low-k organosilicate glass (SiCOH) with a 1:1 CH3:Si ratio (Si22C22O33H66 supercell), one Kr atom
functional: r²SCAN+rVV10
remark: not checked against measurements; the glass is a bond-switching model
solution energy at the lowest site (from the free gas, negative if bound, median over 5 cells): -0.20 eV
solution energy at the lowest site with zero-point energy (from the free gas, negative if bound, median over 5 cells): -0.19 eV

TiSi2O6 in the amorphous state, one H2O molecule
functional: rev-vdW-DF2 on r²SCAN+rVV10 geometries
remark: not checked against measurements; a learned potential made the glass
solution energy at the lowest site (from the free gas, negative if bound, median over 5 cells): -0.95 eV

GeSe in the amorphous state, one N2 molecule
functional: r²SCAN on r²SCAN+rVV10 geometries
remark: not checked against measurements; a learned potential made the glass
solution energy at the lowest site (from the free gas, negative if bound, median over 5 cells): 0.50 eV